DFT results

* the Σ3 (33-2)/(-1 -1 14)[1-10] asymmetric tilt grain boundary in bcc W: r2SCAN radius of the largest empty sphere, measured to the nearest atom center 2.15 Å
* Σ9 (221)[1-10] symmetrical tilt grain boundary of face-centred cubic Ir: r2SCAN radius of the largest empty sphere, measured to the nearest atom center 2.12 Å
* Σ9 (110) twist grain boundary in fcc Al: r2SCAN radius of the largest empty sphere, measured to the nearest atom center 2.24 Å
* symmetric tilt grain boundary on the (338) plane about the [1-10] axis in WSi$_{2}$ (C11b structure): r2SCAN (remark: a lower structure may exist) radius of the largest empty sphere, measured to the nearest atom center 2.12 Å
* Σ19 (116)[1-10] symmetric tilt grain boundary in rock-salt TiN: r2SCAN radius of the largest empty sphere, measured to the nearest atom center 2.65 Å
* (32-54) twin interface in TaN (WC type): r2SCAN radius of the largest empty sphere, measured to the nearest atom center 2.14 Å
* Σ17(530)[001] symmetric tilt grain boundary of fcc copper: r2SCAN radius of the largest empty sphere, measured to the nearest atom center 1.96 Å
* Σ11 (441)/(-2-25)[1-10] asymmetric tilt grain boundary in CsCl-type NiAl: r2SCAN radius of the largest empty sphere, measured to the nearest atom center 1.96 Å
* Σ11 (77-1)/(-5-57)[1-10] asymmetric tilt grain boundary in diamond-cubic C: r2SCAN (remark: a lower structure may exist) radius of the largest empty sphere, measured to the nearest atom center 1.80 Å
* Σ = 99 (771) symmetric [1-10] tilt boundary in fcc Au: r2SCAN (remark: a lower structure may exist; may depend on the cell's size) radius of the largest empty sphere, measured to the nearest atom center 2.26 Å
* Σ65 (810)[001] symmetric tilt grain boundary in fcc Rh: r2SCAN radius of the largest empty sphere, measured to the nearest atom center 2.33 Å
* Σ3 (44-5)/(-2-27) asymmetric tilt grain boundary about [1-10] in RhAl (CsCl structure): r2SCAN radius of the largest empty sphere, measured to the nearest atom center 2.44 Å
* Σ21 (4-21)[11-2] symmetric tilt grain boundary in diamond-cubic Si: r2SCAN radius of the largest empty sphere, measured to the nearest atom center 2.76 Å
* rock-salt HfN Σ3 (110)/(114)[1-10] asymmetric tilt grain boundary: r2SCAN (remark: a lower structure may exist) radius of the largest empty sphere, measured to the nearest atom center 2.16 Å
* the asymmetric 48.9° grain boundary (1 -4 0)/(-10 -2 7) (Σ51) in L12 Al3Lu: r2SCAN largest void radius, taken to atomic centers with no atomic radius subtracted 2.40 Å
* 88° (-3 -4 1)/(1 2 -1) asymmetric grain boundary in FeB-type TiSi: r2SCAN largest void radius, taken to atomic centers with no atomic radius subtracted 2.20 Å